{"compound": "CsCu₂P(100)", "space_group": "I4₁/amd, No. 141", "method": "r2SCAN+rVV10", "surface formation energy [J m⁻²]": 0.7}
{"compound": "trinickel boride (Ni₃B)", "space_group": "Pnma, No. 62", "system": "(011) slab, without spin polarization", "method": "r2SCAN", "surface formation energy [J m⁻²]": 2.5}
{"compound": "AgHg₂GaSe₄(001)", "space_group": "I4̄2m, No. 121", "method": "r2SCAN", "surface formation energy [J m⁻²]": 0.1}
{"compound": "Co₂CuGe₂(013)", "space_group": "Pmma, No. 51", "method": "r2SCAN", "surface formation energy [J m⁻²]": 1.5}
{"compound": "Cu₂Al₂Se₃S(001)", "space_group": "C2, No. 5", "method": "r2SCAN+rVV10", "surface formation energy [J m⁻²]": 0.7}
{"compound": "Co2TaGa", "space_group": "Fm-3m", "system": "(211) surface", "method": "r2SCAN", "surface formation energy [J m⁻²]": 2.9}
{"compound": "CuBSeS(101)", "space_group": "I2₁2₁2₁, No. 24", "method": "r2SCAN", "surface formation energy [J m⁻²]": 0.5}
{"compound": "Y₃CdN(101)", "space_group": "Imma, No. 74", "method": "r2SCAN", "surface formation energy [J m⁻²]": 1.2}
{"compound": "CdAl₄Sb₄S(101)", "space_group": "I4̄, No. 82", "method": "r2SCAN+rVV10", "surface formation energy [J m⁻²]": 0.7}
{"compound": "BaAu₃Sb(101)", "space_group": "P4/nmm, No. 129", "method": "r2SCAN", "surface formation energy [J m⁻²]": 0.5}
{"compound": "Sc₂WO₆(100)", "space_group": "P4₂/mnm, No. 136", "method": "r2SCAN", "surface formation energy [J m⁻²]": 1.1}
{"compound": "TbPt₃Zn₂(101̄2)", "space_group": "P6₃/mmc, No. 194", "method": "r2SCAN", "surface formation energy [J m⁻²]": 1.5}
{"compound": "orthorhombic silicon disulfide(110)", "method": "r2SCAN+rVV10", "surface formation energy [J m⁻²]": 0.1}
{"compound": "Ag2In2GeS6", "space_group": "Cc", "system": "(010) surface", "method": "r2SCAN", "surface formation energy [J m⁻²]": 0.5}
{"compound": "ErNiGeSi2", "space_group": "Cmmm", "system": "(111) surface, no spin", "method": "r2SCAN", "surface formation energy [J m⁻²]": 1.4}
{"compound": "ScTi2Co3", "space_group": "P4/mmm", "system": "(103) surface", "method": "r2SCAN", "surface formation energy [J m⁻²]": 2.2}
{"compound": "double perovskite NiMnSc₂O₆(101)", "method": "r2SCAN+U", "surface formation energy [J m⁻²]": 1.8}
{"compound": "Ba₃Nb₂O₂(PO₄)₄(011̄)", "space_group": "P1̄, No. 2", "method": "r2SCAN+rVV10", "remark": "perhaps lowered by a distortion", "surface formation energy [J m⁻²]": 0.6}
{"compound": "BaIn₄Te₇(010)", "space_group": "Pmn2₁, No. 31", "method": "r2SCAN", "surface formation energy [J m⁻²]": 0.3}
{"compound": "CaNi₃Zn₂(100)", "space_group": "Cmmm, No. 65", "system": "without spin polarization", "method": "r2SCAN", "surface formation energy [J m⁻²]": 1.4}
{"compound": "Ti3Bi", "space_group": "Cmcm", "system": "(001) surface", "method": "r2SCAN", "surface formation energy [J m⁻²]": 1.2}
{"compound": "LaMnB(001)", "space_group": "P4/nmm, No. 129", "method": "r2SCAN", "surface formation energy [J m⁻²]": 0.5}
{"compound": "SnGeSe₂(010)", "space_group": "Pmc2₁, No. 26", "method": "r2SCAN+rVV10", "surface formation energy [J m⁻²]": 0.4}
{"compound": "V₂RuB₂(101)", "space_group": "Cmmm, No. 65", "method": "r2SCAN", "surface formation energy [J m⁻²]": 3.2}